First-principles data

the reaction MoI4* + Si* → MoI3* + SiI* on Si-terminated hexagonal MoSi2(10-11) was studied in optB88-vdW//rev-vdW-DF2 (remark: this method puts whole depositions too far uphill; the surface itself rearranges), where its reaction energy (each species adsorbed separately) equals -0.32 eV. the reaction CH3OH* → CH3* + OH* on Ru(0001) precovered with 1.9 (EtCp) per nm² (1.59 nm² cell) was studied in r²SCAN+rVV10//rev-vdW-DF2 (remark: not checked against measurements), where its reaction energy (each species adsorbed separately) equals -1.05 eV. Within r²SCAN+rVV10//rev-vdW-DF2, MoO$_{2}$F* → MoO$_{2}$* + F* on Mo(111) (remark: this method puts whole depositions too far uphill) is found to have a reaction energy (each species adsorbed separately) of 0.37 eV. the reaction Rh(Me-amd)(CO)2* → Rh(CH3NC(CH3)NCH2)(CO)2* + H* on Rh(111) (Me-amd: N,N'-dimethylacetamidinate) was studied in optB88-vdW//rev-vdW-DF2 (remark: this method puts whole depositions too far uphill; a bond is so stretched that an adsorbate may be little more than its pieces; a ligand is bound by another atom than usual), where its reaction energy (each species adsorbed separately) equals -0.17 eV. The etch step (*CH2)(*O)2SiF + H(g) → (*O)2SiF• + *CH3 (H• breaking the Si-C back bond, from the C side; CH2 in place of one of the site's O neighbours) on hydroxylated α-cristobalite SiO$_{2}$(101) surface with a single-silanol density of 4.9 OH/nm² (periodic surface cell, 1.63 nm² in area) was studied in rev-vdW-DF2//r²SCAN+rVV10 (remark: not checked against measurements; the product probably lies well above its usual form), where its reaction energy (from the separated reactants to the product) equals -0.03 eV. Within optB88-vdW//r²SCAN+rVV10, the reaction [C2H5O]* + MoO2Cl2 → Cl* + [C2H5O]MoO2Cl at a full inhibitor layer of ethanol (bound by EtOH + OH* → C2H5O* + H2O; 5.4 per nm²) on a-Al$_{2}$O$_{3}$ (7.2 OH/nm²) (1.11 nm² of surface per supercell) (remark: not checked against measurements; one patch of a glass that a learned potential made; the separated products may be too high; the slab has a lower form) is found to have a reaction energy (from the separated reactants to the separated products) of 0.00 eV. cleavage of iodine from surface-bound SiI$_{3}$, with SiI$_{2}$ and I both staying adsorbed, on CoSi$_{2}$(111) terminated by silicon was studied in RPBE//rev-vdW-DF2 (remark: not checked against measurements), where its reaction energy (each species adsorbed separately) equals -0.42 eV. Ta(NH$_{3}$)Br$_{2}$* → Ta(NH$_{3}$)Br* + Br* on the N-terminated ε-TaN(10$\bar{1}$1) surface was studied in optB88-vdW//rev-vdW-DF2 (remark: this method puts whole depositions too far uphill), where its reaction energy (each species adsorbed separately) equals -0.37 eV. Within rev-vdW-DF2, dissociation of adsorbed SiCH3 into CH3* and Si* on Al-terminated θ-CuAl2(001) (remark: not checked against measurements) is found to have a reaction energy (each species adsorbed separately) of -0.17 eV. Within r²SCAN+rVV10, the reaction O-H* + HfCpCl3 → O-HfCl3* + CpH (HfCpCl3 = trichloro(cyclopentadienyl)hafnium) on Cu$_{2}$O(100) with bridging OH at an areal density of 5.6/nm², standing in for copper's native oxide (1.43 nm² of surface per supercell) (remark: not checked against measurements) is found to have a reaction energy (from the separated reactants to the adsorbed products) of -1.13 eV, a reaction energy (from the separated reactants to the separated products) of -0.80 eV and a desorption energy of the gaseous product of 0.33 eV. The reaction O-H* + Ru(EtCp)2 → O-Ru(EtCp)* + EtCpH (Ru(EtCp)2 = bis(ethylcyclopentadienyl)ruthenium) at a full inhibitor layer of (dimethylamino)trimethylsilane (bound by SiMe3(NMe2) + H* → SiC3H9* + C2H7N; 2.7 per nm²) on amorphous WO3 with 4.1 OH per nm² (a model of tungsten's native oxide) (1.46 nm² cell) was studied in optB88-vdW//r²SCAN+rVV10 (remark: not checked against measurements; one patch of a glass that a learned potential made), where its reaction energy (from the separated reactants to the adsorbed products) equals 2.08 eV and its reaction energy (from the separated reactants to the separated products) equals 3.00 eV. the dissociation of Mo(NH)(CO)$_{2}$* into Mo(NH)(CO)* and CO* on Mo/N-terminated β-Mo$_{2}$N(001) was studied in rev-vdW-DF2 (remark: this method puts whole depositions too far uphill), where its reaction energy (each species adsorbed separately) equals -0.02 eV. the reaction W(CH3)4* → W(CH3)3* + CH3* on Si-terminated tetragonal WSi2(112) was studied in rev-vdW-DF2 (remark: this method puts whole depositions too far uphill), where its reaction energy (each species adsorbed separately) equals -1.14 eV. CHCHC* → CCHC* + H* on Ir(211) was studied in r²SCAN+rVV10//rev-vdW-DF2 (remark: not checked against measurements), where its reaction energy (each species adsorbed separately) equals 0.25 eV. Within ωB97M-V//r²SCAN+rVV10 with a CCSD(T) cluster correction, the reaction N-H* + N-SiH2(NHtBu)* → (N)2SiH2* + tBuNH2 (later ligand exchange; following N-H* + SiH2(NHtBu)2 → N-SiH2(NHtBu)* + tBuNH2; the grafted Si is bonded to one NH of the surface) on β-Si$_{3}$N$_{4}$(0001), surface coverage 6.0 NH$_{2}$ nm⁻² and 6.0 NH nm⁻² (slab model with a 1.50 nm² lateral cell) (remark: not checked against measurements) is found to have a reaction energy (to the separated products) of 0.61 eV, a reaction energy (to the adsorbed products, before desorption) of 0.30 eV and a desorption energy of the gaseous product of 0.31 eV. Ru(CH3CH(CH2)CH3)Cl3* dissociation to RuCl3* and CH3CH(CH2)CH3* on Al-terminated RuAl(100) was studied in optB88-vdW//rev-vdW-DF2 (remark: this method puts whole depositions too far uphill; a bond is so stretched that an adsorbate may be little more than its pieces), where its reaction energy (each species adsorbed separately) equals 0.23 eV.